Calculated properties

r2SCAN+SOC gives substitutional mercury on the aluminum site in AlTa2C MAX phase (space group P6_3/mmc, no. 194) (sublattice concentration 1/8) a substitution energy of 1.01 eV.
WC gives BiCs6SbTe6 (space group R3m, no. 160) (remark: doubtful: it includes the strain energy of another functional's geometry) a formation enthalpy of -0.88 eV/atom.
DFT (r2SCAN) predicts that substitutional titanium on the vanadium site in NiPtMoV (space group Pmmm, no. 47) (sublattice concentration 1/8) has a substitution energy of -0.60 eV.
DFT (LDA) gives 2H-tantalum(IV) sulfide a D(E) averaged from about 0.4 eV below to about 0.4 eV above EF of 0.640 states/eV per atom.
hybrid DFT (HSE06) gives BiZr2Sc(0 1 0) (space group Cmcm, no. 63) (thickness t = 10.4 Å) a vacuum work function of 2.84 eV.
PET-OMAD-S (machine-learned potential) predicts that Sn substituting for Si (site 2 of 2) in B3Si (space group Imma) (1 in 8) has a substitution energy of 0.95 eV.
DFT-PBEsol predicts that USiSe (space group I4/mmm, no. 139) has a D(E) averaged from about 0.4 eV below to about 0.4 eV above EF of 1.694 states/eV per atom, a spin polarization near EF of 58.15 % and a maximum site-projected spin moment of 1.388 μ_B.
BLYP gives rubidium hydrogen sulfide(1 0 0) (space group Cmcm, no. 63) (thickness t = 4.9 Å) (remark: doubtful: it includes the strain energy of another functional's geometry) a specific surface energy of 0.09 J/m².
hybrid DFT (HSE06) gives Sr2Pd3ZnSi4 (space group C222) a D(E) averaged from about 0.4 eV below to about 0.4 eV above EF of 0.331 states/eV per atom.
DFT-PBEsol predicts that ZnMgO2(1 0 0) (space group P-4m2, no. 115) (thickness t = 8.1 Å) has an ionisation energy of 5.62 eV.
DFT-PBEsol gives substitutional gallium on the tin site (5-fold site) in BiSn3Pd4Ba2 (space group C222, no. 21) (sublattice concentration 1/9) a unit-cell edge length a of 6.766 Å, a unit-cell edge length b of 6.808 Å, a c-axis lattice parameter of 10.42 Å, a ⟨dNN⟩ (dopant site, 5-fold coordination) of 2.509 Å and a relative variation of the volume per atom of -1.210 %.
hybrid DFT (HSE06) predicts that substitutional phosphorus on the oxygen site (site 1 of 2) in ruthenium tetracarbonyl (space group Ibam, no. 72) (sublattice concentration 1/16) has a calculated largest spacing between adjacent energy levels near the Fermi level of 2.485 eV and a calculated energy separation between the highest filled and lowest empty states of 0.000 eV.
vdW-DF3-opt1 predicts that Mg substituting for Ru in B2 TiRu (space group Pm-3m) (1 in 16) has a D(E) averaged from about 0.4 eV below to about 0.4 eV above EF of 0.371 states/eV per atom.
DFT (r2SCAN) predicts that RhCa2F8 (space group C2/m, no. 12) has a magnetic moment per atom of 0.09 μB per atom.
PET-OMat-S (machine-learned potential) predicts that Tl2Se5(1 1 0) (space group C2/m, no. 12) (thickness t = 12.3 Å) has a specific surface energy of 0.07 J/m².
hybrid DFT (HSE06) predicts that substitutional tellurium on the cadmium site in rocksalt cadmium(II) oxide (with 25% tellurium) has a D(E) averaged from about 0.4 eV below to about 0.4 eV above EF of 0.272 states/eV per atom.
rVV10 predicts that a nanosheet of CrCu2Se4 (space group I-42m, no. 121) (thickness 1 layer) has an electron affinity (EA) of 4.87 eV.
DFT-PBEsol predicts that neutral tantalum on the molybdenum site in a sheet of MoTaSe4 (36-atom supercell) has a vacuum work function of 5.47 eV.
TM gives substitutional germanium on the indium site in InAuHf (space group P-6m2, no. 187) (sublattice concentration 1/12) (remark: doubtful) a D(E) averaged from about 0.4 eV below to about 0.4 eV above EF of 0.468 states/eV per atom.
DFT (r2SCAN) gives BiZn3Y3Cs3Se8 (space group Cm, no. 8) (dopant pair: middle) a shortest Bi–Bi distance of 4.974 Å.
PBEsol+DMFT gives ZnMn3C2 (space group P6_3/mmc, no. 194) a largest lasting magnetic moment of any d shell in the paramagnetic regime of 1.813 μ_B and a largest unscreened (instantaneous) d-shell local moment of 2.504 μ_B.
PBEsol+D3(BJ) gives CaCs2Cl2I2(1 0 0) (space group I4/mmm, no. 139) (thickness t = 5.4 Å) an ionisation energy of 5.39 eV.
DFT (LDA) gives AuPtFe2(1 1 0) (space group P4/mmm, no. 123) (thickness t = 5.7 Å) (remark: doubtful: it includes the strain energy of another functional's geometry) a specific surface energy of 2.59 J/m².
DFT (r2SCAN) gives the (111) surface of NbRh3 (space group Pm-3m) (4.4 Å film) a calculated energy band gap of 0.00 eV.
DFT (r2SCAN) predicts that Ni2Co6Fe (space group C2/m, no. 12) has a calculated density of 8.999 g/cm^3, an average distance from each atom to its closest neighbor of 2.455 Å, a unit-cell edge length a of 12.83 Å, a unit-cell edge length b of 2.487 Å, a c-axis lattice parameter of 7.415 Å and a conventional-cell β of 124.7 degrees.
DFT-PBEsol predicts that Ni2Pd4Ge2Si(0 1 0) (space group Amm2, no. 38) (thickness t = 21.7 Å) has a D(E) averaged from about 0.2 eV below to about 0.2 eV above EF of 0.297 states/eV per atom.
r2SCAN+D3(BJ)+SOC predicts that MgRbSbBr6 (space group P312, no. 149) has a calculated largest spacing between adjacent energy levels near the Fermi level of 2.969 eV and a calculated energy separation between the highest filled and lowest empty states of 2.969 eV.
hybrid DFT (HSE06) predicts that K substituting for Cs in CsRbAs3 (space group Fmmm) (1 in 6) (remark: doubtful: it includes the strain energy of another functional's geometry) has a substitution energy of 0.22 eV.
SevenNet-l3i5 (machine-learned potential) predicts that La3Si2CO9F3 (space group Amm2, no. 38) has a formation enthalpy of -2.96 eV/atom.
hybrid DFT (HSE06) predicts that substitutional sulfur on the oxygen site (next to 2 H and 1 Se) in CaH4SeO6 (space group C2/c, no. 15) (sublattice concentration 1/12) has a calculated largest spacing between adjacent energy levels near the Fermi level of 4.377 eV and a calculated energy separation between the highest filled and lowest empty states of 4.377 eV.
HISS predicts that GaLiK2As2(1 1 0) (space group Cmce, no. 64) (thickness t = 4.8 Å) has an ionisation energy of 3.44 eV.
HSEsol predicts that MnP-type molybdenum monoarsenide (space group Pnma, no. 62) has a volume per atom of 15.6 Å^3/atom.